First-principles data

Calculations on Ca<sub>2</sub>Pd<sub>2</sub>Ge (Fdd2) with r²SCAN yield a Ca 3d partial density of states at the Fermi level per eV per Ca atom of 0.16, a Pd 4d partial density of states at the Fermi level per eV per Pd atom of 0.097, a Ge 4s partial density of states at the Fermi level per eV per Ge atom of 0.024 and a Ge 4p partial density of states at the Fermi level per eV per Ge atom of 0.26.
With r²SCAN, we obtain for ScZr<sub>5</sub>Rh<sub>6</sub> (Cmmm) a Sc 3d partial density of states at the Fermi level per eV per Sc atom of 0.52, a Zr 4d partial density of states at the Fermi level per eV per Zr atom of 0.89 and a Rh 4d partial density of states at the Fermi level per eV per Rh atom of 0.69.
Calculations on ScNiSn (P-62m) with r²SCAN yield a Sc 3d partial density of states at the Fermi level per eV per Sc atom of 0.30, a Ni 3d partial density of states at the Fermi level per eV per Ni atom of 0.25, a Sn 5s partial density of states at the Fermi level per eV per Sn atom of 0.028 and a Sn 5p partial density of states at the Fermi level per eV per Sn atom of 0.15.
With r²SCAN, we obtain for Fe<sub>2</sub>NiIr (Pmmm) a Fe 3d partial density of states at the Fermi level per eV per Fe atom of 0.72, a Ni 3d partial density of states at the Fermi level per eV per Ni atom of 0.64 and an Ir 5d partial density of states at the Fermi level per eV per Ir atom of 0.39.